a-TiO2 (4.1 OH/nm²), H2O adsorbed on a full inhibitor layer of aniline (bound by aniline + OH* → C6H6N* + H2O; 2.7 per nm²), cell footprint 1.46 nm²; transition-state theory on HSE06-D3(BJ)//r2SCAN+rVV10 (remark: r2SCAN+rVV10 missed its lab check on layers' densities and losses; one patch of a glass that a learned potential made); Arrhenius E_a for molecular desorption at 250 °C 0.51 eV; log10 of the first-order rate constant for molecular desorption in s⁻¹ at 150 °C 10.0; log10 of the first-order rate constant for molecular desorption in s⁻¹ at 250 °C 11.2; log10 of the first-order rate constant for molecular desorption in s⁻¹ at 350 °C 12.0; log10 of the first-order rate constant for molecular desorption in s⁻¹ at 450 °C 12.5
amorphous SiO2 with a surface OH density of 4.1 nm⁻², band of the Hf-N stretch of N bonded to two C and Hf (mixed with the skeletal bend at N bonded to two C and Hf; rock of CH3 bonded to N; the 3rd highest in wavenumber of 3 such; one mode per cell) at the reacting site after the step O-H* + Hf(NEtMe)4 → O-Hf(NEtMe)3* + HNEtMe, cell covering 1.5 square nanometres; r2SCAN+rVV10 (remark: not checked against measurements; one small patch, and a learned potential made the glass; the product may have lower forms); IR band intensity per simulation cell (electric field along the surface normal) 1.0 km/mol
aqueous cleavage of the Si-N bond of Si(NH2)2(OH)-NHSiH3 (a cluster model of silicon nitride) by water (helped by NH4⁺), 3 extra explicit H2O, [etchant] = 1 M, associative pathway; LC-ωPBE-D3(BJ)/SMD//B3LYP-D4 (remark: this method missed its lab check; the change with temperature is unreliable; ωB97M-V's Si-N barriers are far below those from measured etch rates); log10 k (Eyring, per bond, k in s⁻¹, 80 °C, 1 M etchant) 4.9
clean Si(001)-2×1, strained by +1.5% in its plane, neutral C atom on Si's site, calculated in a cell of 2.44 square nanometers; HSE06-D3(BJ)//r2SCAN+rVV10 (remark: its k-points omit Γ, so the gap may be too wide); calculated gap of the thin slab with its surface states (with C in the third atomic layer (between the dimer rows)) 0.67 eV; highest occupied level of the slab (with C in the third atomic layer (between the dimer rows), relative to vacuum) -5.35 eV; lowest unoccupied level of the slab (with C in the third atomic layer (between the dimer rows), relative to vacuum) -4.68 eV; calculated gap of the thin slab with its surface states (with C in the third atomic layer (under a dimer row)) 0.73 eV; highest occupied level of the slab (with C in the third atomic layer (under a dimer row), relative to vacuum) -5.39 eV; lowest unoccupied level of the slab (with C in the third atomic layer (under a dimer row), relative to vacuum) -4.66 eV
gaseous GaCl2(OCH2CF3), name: dichloro(2,2,2-trifluoroethoxo)gallium; binary-encounter-Bethe (BEB) theory on Hartree-Fock orbitals with an ωB97M-V threshold (remark: not checked against measurements); total ionization cross section at an incident electron energy of 100 eV 15.3 Å²; total ionization cross section at an incident electron energy of 200 eV 13.2 Å²; total ionization cross section at an incident electron energy of 500 eV 8.42 Å²; total ionization cross section at an incident electron energy of 1000 eV 5.32 Å²
cubic PtSbS (P213), r²SCAN geometry; HSE; v_F (Fermi-surface average) 4.68 ×10⁵ m/s
clean Cu(111), reaction PhSH → SH* + C6H5* (PhSH = benzenethiol), cell footprint 0.88 nm²; optB88-vdW//r2SCAN+rVV10 (remark: not checked against measurements); reaction energy from the separated reactants to the adsorbed products -0.86 eV
cubic Si (Fd-3m), (111) nanotwin three interplanar spacings thick, two-interface total; HSE06 on r2SCAN geometries (remark: not checked against measurements); fault energy per unit area 38.8 mJ/m²
cubic GaAs (F-43m), shear displacement of 1/6[11-2] across the (111) slip plane, glide set, ε_∥ = −2% (biaxial, in the slip plane, tension positive); r²SCAN (remark: not checked against measurements); γ_us (normal relaxation only) 1436 mJ/m²; fractional slip displacement at the energy maximum, relaxed only along the plane normal 0.5; τ_max (relaxed only along the normal) 20.83 GPa; generalised stacking fault energy at complete slip, with relaxation restricted to the normal direction 39.0 mJ/m²
gaseous GeHMe2, name: hydridodimethylgermanium; ωB97M-V//ωB97X-D3(BJ) (remark: not checked against measurements); vertical ionization energy 7.62 eV; adiabatic ionization energy 6.69 eV; vertical electron affinity (VEA) 0.56 eV; adiabatic electron affinity 1.27 eV; vertical photodetachment energy of the anion 1.78 eV
gaseous PMe(NCO), name: (isocyanato)(methyl)phosphorus; ωB97M-V//ωB97X-D3(BJ) (remark: not checked against measurements); adiabatic electron affinity 1.21 eV
gas-phase dissociation SnCl2(NMe2)2⁺ → SnCl2(NMe2) + NMe2⁺; ωB97M-V//ωB97X-D3(BJ) (remark: not checked against measurements; a ground state's spin is unsure; the ion is taken intact, though it has a lower isomer); dissociation energy at 0 K 3.14 eV